First-principles data

gaseous Mo(CH3N(CH3)NH)(N(CH3)2)3 was studied in PBE0-D3(BJ)//ωB97X-D3(BJ), where its singlet–triplet splitting E(T) − E(S) equals 11.2 kJ mol⁻¹.